DFT results

An atomically thin sheet of InPtF₆ (C2/m, No. 12) (2 layers) was studied in HSE06+D3(BJ) (remark: doubtful: the average over energy may be far from the value at the Fermi level itself, and can even change the other way), where its average DOS within approximately ±0.2 eV of the Fermi level equals 0.541 states/eV per atom.
Within DFT-PBEsol, the (100) surface of CoIr₃ (Imm2, No. 44) (6.7 Å film) is found to have an average DOS within approximately ±0.2 eV of the Fermi level of 1.600 states/eV per atom, a spin polarization P close to the Fermi level of -10.88 % and a highest spin magnetic moment among all atomic sites of 1.695 Bohr magnetons.
The (101) surface of RuCeAsO (P4/nmm, No. 129) (7.2 Å film) was studied in PBEsol+SOC, where its average DOS within approximately ±0.2 eV of the Fermi level equals 1.759 states/eV per atom, its highest spin magnetic moment among all atomic sites equals 0.427 Bohr magnetons and its highest atom-resolved orbital moment m_L in absolute value equals 0.661 Bohr magnetons.
A slab model of the (010) surface of Al₂Ru₃Ti (about 13 Å thick ({110} on the underlying cubic axes), with Ga for the outermost Al) was studied in DFT-PBEsol, where its average DOS within approximately ±0.2 eV of the Fermi level equals 0.789 states/eV per atom.
The (110) surface of Ta2AuAl (P4/mmm) (8.1 Å film) was studied in WC, where its average DOS within approximately ±0.2 eV of the Fermi level equals 0.577 states/eV per atom.
Within DFT-PBEsol, the (110) surface of Fe₅Ta₄Sc (P4/mmm, No. 123) (8.6 Å film) is found to have an average DOS within approximately ±0.2 eV of the Fermi level of 0.727 states/eV per atom, a spin polarization P close to the Fermi level of 11.97 % and a highest spin magnetic moment among all atomic sites of 0.513 Bohr magnetons.
The (110) surface of InCaAs (P4/nmm, No. 129) (11.7 Å film) was studied in HSE12, where its average DOS within approximately ±0.2 eV of the Fermi level equals 0.185 states/eV per atom.
Within rev-vdW-DF2, the (100) surface of Sn₂Zn₂Sr (P2₁/m, No. 11) (14.0 Å film) (remark: doubtful) is found to have an average DOS within approximately ±0.2 eV of the Fermi level of 0.295 states/eV per atom.